Simulation summary

Within GGA-PBEsol, ordered Sc₀.₂₅Ga₀.₅Al₀.₂₅N in R-3m is found to have a reciprocal of the direction-averaged inverse hole effective mass of 0.700 mₑ, a shear modulus (VRH average) of 136.8 GPa, a VRH Young's modulus of 343.1 GPa, an elastic modulus C11 of 470.8 GPa and an elastic modulus C12 of 133.2 GPa.
Within MACE-MPA-0 (machine-learned potential), InGaAlPAs₂ in Cm is found to have a ΔH_mix relative to Ga₂AlPAs₂ (Cm) and In₂AlPAs₂ (Cm) of 3.869 meV/atom.
Within r²SCAN, HfNb₂Au in P4/mmm is found to have a lowest optical-branch frequency at the BZ center (negative for an imaginary mode) of 69.26 cm^-1.
Within DD-r²SCANH, ordered RaBa₁.₅Sr₀.₅Se₃ in Cm is found to have a computed E_gap of 3.59 eV.
Within DFT-LDA, omega-phase zirconium is found to have a D(E) averaged from about 0.2 eV below to about 0.2 eV above EF of 0.982 states/eV per atom and a mean carrier speed at the Fermi energy of 3.398 10⁵ m/s.
YCo2Ag in P4/mmm was studied in GGA-PBEsol, where its mean atomic volume equals 15.3 Å³/atom.
Zr₃NbN₄ in Pm-3m was studied in GAM, where its D(E) averaged from about 0.2 eV below to about 0.2 eV above EF equals 0.440 states/eV per atom.
Zr₂Ge in P4/nmm was studied in r²SCAN, where its 300 K lattice-scattering resistivity in the basal plane equals 35.48 μΩ·cm, its phonon-limited resistivity along the c axis at room temperature equals 58.09 μΩ·cm, its electron-phonon coupling parameter equals 0.507 and its average distance an electron travels between collisions at room temperature equals 4.267 nm.
Within DFT-LDA, Cd4Zn4S7Se in P3m1 (on the lattice of Mg4Zn4S7Se) is found to have a computed E_gap of 0.69 eV.
Within GGA-PBEsol, ordered Mg₀.₂₅Cd₀.₇₅S in P3m1 (+1.5% [0001] uniaxial strain) (remark: without LO-TO splitting) is found to have an ω_max(Γ) of 352 cm^-1.
Within r²SCAN, ScNb₂B₆ in P6/mmm is found to have a 300 K lattice-scattering resistivity in the basal plane of 7.522 μΩ·cm, a phonon-limited resistivity along the c axis at room temperature of 8.860 μΩ·cm, an electron-phonon coupling parameter of 0.329 and an average distance an electron travels between collisions at room temperature of 14.56 nm.
Within PET-OMat-S (machine-learned potential), K₂LiTlI₄ in P2/m is found to have a mean atomic volume of 41.7 Å³/atom.
NbRuCo₂ in P4/mmm was studied in BEEF-vdW, where its ΔEf equals -0.13 eV/atom.
Within PBEsol on HSE06 bands + SOC, α-tin(II) sulfide (biaxially strained by +3% in the (100) plane) (remark: doubtful) is found to have a hole mobility μh at room temperature (averaged over directions) of 24.06 cm² V⁻¹ s⁻¹. Measurements on SnS (Pnma) find a hole mobility of 90 cm²/(V s) (single crystal, 1e+18 carriers per cm³, 300 K, p-type).
Within r²SCAN, Pd₃PtAu₂In₆ in Immm is found to have a D(E) averaged from about 0.4 eV below to about 0.4 eV above EF of 0.273 states/eV per atom, a highest zone-center phonon frequency of the computed cell of 156.8 cm^-1 and a ΔH_mix relative to PdPtIn₂ (Fm-3m) and PdAuIn₂ (Fm-3m) of -5.807 meV/atom.
Within optPBE-vdW, TaRh₂Al₃ in P4/mmm is found to have a ΔEf of -0.78 eV/atom.
Within r²SCAN, In₂Se (indium(I) selenide) in P-3m1 (biaxially strained by -1% in the (11-20) plane) is found to have a relative change in the (11-20) interplanar spacing of 0.709 %.
SrYAgSe₃ in Cmcm was studied in HSE (remark: without LO-TO splitting), where its ω_max(Γ) equals 192 cm^-1.
Within rigid-ion Morse (force field), MgSnO₃ (magnesium metastannate) in C2/m is found to have a mean atomic volume of 12.0 Å³/atom.
Ruddlesden-Popper Ba₂ZrO₄ (-4.5% biaxial strain in (001), no Poisson relaxation) was studied in r²SCAN, where its static k value equals 23.9.
Within HSE06+D3(BJ), AgCdI₃ in C2/m is found to have a computed E_gap of 2.68 eV.
AgZn2BO4 in I-42m was studied in SevenNet-0 (machine-learned potential), where its elastic modulus C44 equals 55.63 GPa, its Poisson's ratio (Voigt–Reuss–Hill average) equals 0.361, its longitudinal sound velocity vl (polycrystalline) equals 5.777 km s⁻¹, its transverse acoustic velocity vT in polycrystalline form equals 2.697 km s⁻¹ and its Debye temperature from elastic constants equals 408.2 K.
ordered Mg₀.₄Zn₀.₆S₀.₆Te₀.₄ in R3m (-1% [1-100] uniaxial strain) was studied in HSE, where its computed smallest valence-to-conduction band gap at the same k-point equals 1.516 eV, its energy difference ΔE with respect to the unstrained lattice equals 0.523 meV/atom and its tension-positive uniaxial stress equals -0.676 GPa.
Cd2SnPbGe2P2As2 in P1 was studied in PET-OMAD-S (machine-learned potential), where its ΔEf equals 0.01 eV/atom.
Within rev-vdW-DF2, NbNi3 in Pmmn (+1.6% biaxial strain in the (010) plane) is found to have a D(E) averaged from about 0.2 eV below to about 0.2 eV above EF of 0.668 states/eV per atom, an energy difference ΔE with respect to the unstrained lattice of 7.778 meV/atom and an average in-plane stress (σxx + σyy)/2 (tensile > 0) of 6.279 GPa.
LaLuCu₂O₂Se₂ in P4mm (-2.4% [100] uniaxial strain) was studied in GGA-PBEsol, where its energy difference ΔE with respect to the unstrained lattice equals 4.322 meV/atom and its tension-positive uniaxial stress equals -3.505 GPa.
Within GGA-PBEsol, ordered RbLiS₀.₅Se₀.₅ in P4mm is found to have a lowest optical-branch frequency at the BZ center (negative for an imaginary mode) of 70.45 cm^-1, a mean phonon thermal conductivity κph at a temperature of 300 K of 1.814 W/mK, a κph(300 K) perpendicular to the c axis of 2.162 W/mK, a c-axis phonon thermal conductivity κph at room temperature of 1.117 W/mK and an average lattice thermal conductivity of the isotopically pure crystal at room temperature of 1.832 W/mK.
Within r²SCAN, ordered In₀.₆Al₀.₄Sb in I-4m2 is found to have a calculated density of 5.100 g/cm3, a mean distance to the closest neighbouring atom of 2.759 Å, a lattice parameter a of 4.532 Å, a c-axis lattice parameter of 31.93 Å and an average distance from the Sb site to its 4 nearest neighbors of 2.773 Å.
Cu3Al5 in P2/m was studied in HSE, where its mean atomic volume equals 14.4 Å³/atom.
Within PET-OMat-S (machine-learned potential), Ga3AlInBi3Sb2 in P1 is found to have a mean atomic volume of 33.4 Å³/atom.
ordered KSbS₀.₅Se₁.₅ in P1 was studied in r²SCAN, where its ΔEf equals -0.84 eV/atom.
MoMnIrNi in Pmmm was studied in r²SCAN-L (remark: doubtful: it includes the strain energy of another functional's geometry), where its ΔEf equals -0.17 eV/atom.